First-principles data

crystal & case & theory & remark & result \\
\hline
S/Ru(10-10) with 4.4 S atoms nm⁻² adsorbed on the originally clean surface & reaction S(g) → S(surface), surface area of 0.92 nm² per cell & rev-vdW-DF2//r2SCAN+rVV10 & r2SCAN+rVV10 missed its lab check; r2SCAN+rVV10's magnetism here may be an artefact & mean reaction energy between zero coverage and this coverage -6.04 eV \\
rearranged form of hydroxylated hexagonal La2O3(0001), with OH, after replacing 2.5 OH per nm² by Br & reaction OH(surface) + HBr(g) → Br(surface) + H2O(g), 1.20 nm² cell & rev-vdW-DF2//r2SCAN+rVV10 & not checked against measurements; a rebuilt layer, which a real surface needn't reach & average reaction energy from 0.8 per nm² to this coverage -1.08 eV \\
diamond(111), with one H on each top C atom, after adsorbing 2.3 O per nm² & reaction 1/2 O2(g) → O(surface), surface area of 0.88 nm² per cell & RPBE//r2SCAN+rVV10 & r2SCAN+rVV10 missed its lab check on metals & mean reaction energy between zero coverage and this coverage -1.25 eV; average reaction energy from 1.1 per nm² to this coverage -1.29 eV \\
initially unpassivated 4H-SiC(11-20) with 14.9 nm⁻² adsorbed Cl & reaction 1/2 Cl2(g) → Cl(surface), surface area of 1.07 nm² per cell & HSE06//r2SCAN+rVV10 & r2SCAN+rVV10 missed its lab check on metals; a rebuilt layer, which a real surface needn't reach & mean reaction energy between zero coverage and this coverage -1.69 eV; average reaction energy from 11.2 per nm² to this coverage -1.37 eV \\
initially bare Rh(100), after adsorbing 10.5 H per nm² & reaction H(g) → H(surface), 1.15 nm² cell & RPBE//r2SCAN+rVV10 & r2SCAN+rVV10 missed its lab check; r2SCAN+rVV10's magnetism here may be an artefact & mean reaction energy between zero coverage and this coverage -2.63 eV \\
Br/Ag(111) with 10.4 Br atoms nm⁻² adsorbed on the originally clean surface & reaction 1/2 Br2(g) → Br(surface), surface area of 0.86 nm² per cell & RPBE//r2SCAN+rVV10 & r2SCAN+rVV10 missed its lab check; a rebuilt layer, which a real surface needn't reach & mean reaction energy between zero coverage and this coverage -0.80 eV; average reaction energy from 7.0 per nm² to this coverage -0.61 eV \\
O/CoSi2(111) (Si-Co-Si trilayer termination) at 0.9 O nm⁻², from the clean surface & reaction O(g) → O(surface), surface area of 1.10 nm² per cell & RPBE//r2SCAN+rVV10 & not checked against measurements & mean reaction energy between zero coverage and this coverage -5.10 eV \\
GaN(0001) having three Ga–OH and one Ga–H2O per four top-layer Ga atoms, with 8.6 Ga–OH per nm² then converted to Ga–Br & reaction OH(surface) + HBr(g) → Br(surface) + H2O(g), surface area of 1.05 nm² per cell & rev-vdW-DF2//r2SCAN+rVV10 & not checked against measurements; a rebuilt layer, which a real surface needn't reach; the polar slab has an unscreened field; the starting surface has a lower form & mean reaction energy between zero coverage and this coverage -0.32 eV; average reaction energy from 5.7 per nm² to this coverage 0.18 eV \\
Ge(100)-(2×1), with one Cl on each dimer atom, after adsorbing 18.8 O per nm² & reaction H2O(g) → O(surface) + H2(g), 1.28 nm² cell & rev-vdW-DF2//r2SCAN+rVV10 & r2SCAN+rVV10 missed its lab check on metals; a rebuilt layer, which a real surface needn't reach & mean reaction energy between zero coverage and this coverage 0.03 eV \\
rearranged form of fluorinated α-Al2O3(1-102), with terminal F and bridging F, after replacing 0.8 O per nm² by 2 F each & reaction O(surface) + F2(g) → 2 F(surface) + 1/2 O2(g), surface area of 1.22 nm² per cell & RPBE//r2SCAN+rVV10 & not checked against measurements; a rebuilt layer, which a real surface needn't reach & mean reaction energy between zero coverage and this coverage -3.70 eV \\
β-Si3N4(0001) with 6.0 NH2 and 6.0 NH per nm², after adsorbing 5.3 HF per nm² & reaction HF(g) → HF(surface, split or whole), 1.50 nm² cell & RPBE//r2SCAN+rVV10 & not checked against measurements & mean reaction energy between zero coverage and this coverage -0.99 eV; average reaction energy from 4.0 per nm² to this coverage -1.28 eV \\
rearranged form of bare C54-TiSi2(001), after adsorbing 5.1 S per nm² & reaction S(g) → S(surface), surface area of 1.57 nm² per cell & rev-vdW-DF2//r2SCAN+rVV10 & not checked against measurements; a rebuilt layer, which a real surface needn't reach & mean reaction energy between zero coverage and this coverage -5.19 eV \\
initially bare MgO(100), after replacing 2.8 O per nm² by S & reaction O(surface) + H2S(g) → S(surface) + H2O(g), 1.41 nm² cell & HSE06//r2SCAN+rVV10 & not checked against measurements & mean reaction energy between zero coverage and this coverage 0.21 eV; average reaction energy from 0.7 per nm² to this coverage 0.27 eV \\
initially bare Mo(211), after adsorbing 16.5 N per nm² & reaction N(g) → N(surface), 0.97 nm² cell & r2SCAN+rVV10 & this method missed its lab check; a rebuilt layer, which a real surface needn't reach; its electronic state is in doubt; r2SCAN+rVV10's magnetism here may be an artefact & mean reaction energy between zero coverage and this coverage -6.15 eV \\
S/Al(100) with 6.3 S atoms nm⁻² adsorbed on the originally clean surface & reaction H2S(g) → S(surface) + H2(g), surface area of 1.27 nm² per cell & r2SCAN+rVV10 & this method missed its lab check; a rebuilt layer, which a real surface needn't reach & mean reaction energy between zero coverage and this coverage -1.88 eV \\
initially clean InP(110) after adsorption of 2.7 Br atoms per nm² & reaction 1/2 Br2(g) → Br(surface), surface area of 1.47 nm² per cell & (RPA+rSE)@PBEsol//r2SCAN+rVV10 & r2SCAN+rVV10 missed its lab check on metals; a rebuilt layer, which a real surface needn't reach & mean reaction energy between zero coverage and this coverage -1.74 eV \\
F/Pd(111) with 3.8 F atoms nm⁻² adsorbed on the originally clean surface & reaction F(g) → F(surface), surface area of 0.79 nm² per cell & rev-vdW-DF2//r2SCAN+rVV10 & r2SCAN+rVV10 missed its lab check; its electronic state is in doubt; r2SCAN+rVV10's magnetism here may be an artefact & mean reaction energy between zero coverage and this coverage -3.32 eV \\
N/Nb(110) with 19.6 N atoms nm⁻² adsorbed on the originally clean surface & reaction NH3(g) → N(surface) + 3/2 H2(g), surface area of 0.92 nm² per cell & rev-vdW-DF2//r2SCAN+rVV10 & r2SCAN+rVV10 missed its lab check & mean reaction energy between zero coverage and this coverage -1.65 eV \\
S/Au(100) with 5.9 S atoms nm⁻² adsorbed on the originally clean surface & reaction H2S(g) → S(surface) + H2(g), surface area of 1.34 nm² per cell & r2SCAN+rVV10 & this method missed its lab check; a rebuilt layer, which a real surface needn't reach & mean reaction energy between zero coverage and this coverage -0.46 eV \\
pristine p(2×2)-reconstructed Si0.5Ge0.5(100) slab with tilted dimers after Br adsorption at 9.8 per nm² & reaction 1/2 Br2(g) → Br(surface), surface area of 1.23 nm² per cell & r2SCAN+rVV10 & this method missed its lab check on metals; a rebuilt layer, which a real surface needn't reach; one random arrangement of the alloy & mean reaction energy between zero coverage and this coverage -1.80 eV; average reaction energy from 8.2 per nm² to this coverage -1.22 eV \\
SrO-terminated tetragonal SrTiO3(001), initially bare, with 9.9 O per nm² each replaced by 2 F & reaction O(surface) + F2(g) → 2 F(surface) + 1/2 O2(g), surface area of 1.21 nm² per cell & r2SCAN+rVV10 & not checked against measurements; a rebuilt layer, which a real surface needn't reach & mean reaction energy between zero coverage and this coverage -5.45 eV \\
originally adsorbate-free Si(111) in the (2×2) adatom/rest-atom reconstruction, with 5.2 Cl nm⁻² added by adsorption & reaction 1/2 Cl2(g) → Cl(surface), surface area of 1.53 nm² per cell & rev-vdW-DF2//r2SCAN+rVV10 & r2SCAN+rVV10 missed its lab check on metals; a rebuilt layer, which a real surface needn't reach & mean reaction energy between zero coverage and this coverage -2.54 eV; average reaction energy from 3.9 per nm² to this coverage -2.48 eV \\
I/Ir(100) with 0.9 I atoms nm⁻² adsorbed on the originally clean surface & reaction I(g) → I(surface), surface area of 1.18 nm² per cell & RPBE//r2SCAN+rVV10 & r2SCAN+rVV10 missed its lab check & mean reaction energy between zero coverage and this coverage -2.79 eV \\
α-quartz SiO2(10-10) with 7.6 vicinal silanols per nm², after replacing 7.6 OH per nm² by F & reaction OH(surface) + 1/2 F2(g) → F(surface) + 1/2 O2(g) + 1/2 H2(g), surface area of 1.31 nm² per cell & r2SCAN+rVV10 & not checked against measurements & mean reaction energy between zero coverage and this coverage -0.57 eV \\
structurally rearranged, initially clean (001) face of monoclinic ZrO2 with 8.4 oxygen atoms per square nanometer each replaced by 2 F & reaction O(surface) + 2 HF(g) → 2 F(surface) + H2O(g), surface area of 1.07 nm² per cell & RPBE//r2SCAN+rVV10 & not checked against measurements; a rebuilt layer, which a real surface needn't reach & mean reaction energy between zero coverage and this coverage -1.45 eV; average reaction energy from 5.6 per nm² to this coverage -0.89 eV \\
initially bare m-WO3(001) at an oxygen replacement density of 0.9 nm⁻², with 2 Cl taking the place of each O & reaction O(surface) + Cl2(g) → 2 Cl(surface) + 1/2 O2(g), surface area of 1.08 nm² per cell & rev-vdW-DF2//r2SCAN+rVV10 & not checked against measurements & mean reaction energy between zero coverage and this coverage 0.42 eV \\
initially clean ZrN(100) after adsorption of 4.8 O atoms per nm² & reaction O(g) → O(surface), surface area of 0.84 nm² per cell & r2SCAN+rVV10 & not checked against measurements; a rebuilt layer, which a real surface needn't reach & mean reaction energy between zero coverage and this coverage -7.14 eV \\
initially bare In0.5Ga0.5As(110), after adsorbing 5.5 Cl per nm² & reaction 1/2 Cl2(g) → Cl(surface), 1.46 nm² cell & rev-vdW-DF2//r2SCAN+rVV10 & r2SCAN+rVV10 missed its lab check on metals; a rebuilt layer, which a real surface needn't reach; the alloy is an ordered stand-in & mean reaction energy between zero coverage and this coverage -1.77 eV; average reaction energy from 4.1 per nm² to this coverage -1.90 eV \\
clean (001) surface of anatase TiO2 with 10.9 O nm⁻² exchanged for F at a ratio of 2 F per O & reaction O(surface) + F2(g) → 2 F(surface) + 1/2 O2(g), surface area of 1.28 nm² per cell & HSE06//r2SCAN+rVV10 & not checked against measurements; a rebuilt layer, which a real surface needn't reach; the starting surface has a lower form & mean reaction energy between zero coverage and this coverage -4.53 eV \\
initially clean GaAs(110) after adsorption of 3.0 F atoms per nm² & reaction F(g) → F(surface), surface area of 1.35 nm² per cell & HSE06//r2SCAN+rVV10 & r2SCAN+rVV10 missed its lab check on metals; a rebuilt layer, which a real surface needn't reach & mean reaction energy between zero coverage and this coverage -4.26 eV \\
AlN(10-10), with one OH on each top Al and one H on each top N, after replacing 2.2 OH per nm² by Br & reaction OH(surface) + HBr(g) → Br(surface) + H2O(g), 0.93 nm² cell & r2SCAN+rVV10 & not checked against measurements; the starting surface has a lower form & mean reaction energy between zero coverage and this coverage -0.14 eV; average reaction energy from 1.1 per nm² to this coverage -0.10 eV \\
hydroxylated rutile SnO2 (110) surface (4.7 terminal OH/nm², 4.7 bridging OH/nm²) after Br substitution of 7.0 OH/nm² & reaction OH(surface) + HBr(g) → Br(surface) + H2O(g), surface area of 1.29 nm² per cell & r2SCAN+rVV10 & not checked against measurements; sensitive to the slab's thickness & mean reaction energy between zero coverage and this coverage -0.14 eV; average reaction energy from 4.7 per nm² to this coverage 0.14 eV \\